1. MgAl2P2 (P63/mmc): r2SCAN+rVV10 formation energy -0.56 eV/atom
2. AcTeSe (P4/nmm, #129): r²SCAN net magnetization 0.00 μ_B/atom